With r2SCAN, we obtain for hexagonal Al3Rh2FeTi3 (P-62m) a states at the Fermi level per eV per atom of its element (Ti 3d) of 0.57, a states at the Fermi level per eV per atom of its element (Fe 3d) of 0.28, a states at the Fermi level per eV per atom of its element (Rh 4d) of 0.32 and a states at the Fermi level per eV per atom of its element (Al 3p) of 0.19.
Calculations on triclinic TiBe2CsF8 (P-1) with r²SCAN+U yield a volume of 15.2 Å³ per atom.
Calculations on trigonal Fe2ZnO4 (P3m1) with r²SCAN+U yield an energy above hull of 5 meV/atom and a density of 5.32 g/cm³. In experiments on Fe2ZnO4 (Fd-3m), the density is 5.33 g/cm³ (293 K).
Calculations on triclinic C16H18ClN3O2 (P-1) with r²SCAN+rVV10 shifted to the HSE06 gap yield a refractive index at long wavelengths of 1.82, an electronic permittivity of 3.33, a refractive index at 589 nm of 1.90, a birefringence at long wavelengths of 0.484, a birefringence at 589 nm of 0.593 and a Abbe number of 13.